α-cristobalite SiO2(101) with 4.9 single silanols per nm², reaction O-H* + ZrCp(NMe2)3 → O-Zr(NMe2)3* + CpH (first ligand exchange), 1.63 nm² cell / transition-state theory on r2SCAN+rVV10 (remark: this method missed its lab check on barriers; a barrierless path may exist; a higher saddle may lie on the way) / base-10 log of the elementary-step rate constant, in s⁻¹, from the adsorbed initial state at 100 °C 3.7 / base-10 log of the elementary-step rate constant, in s⁻¹, from the adsorbed initial state at 200 °C 5.7 / base-10 log of the elementary-step rate constant, in s⁻¹, from the adsorbed initial state at 300 °C 7.1 / base-10 log of the elementary-step rate constant, in s⁻¹, from the adsorbed initial state at 400 °C 8.1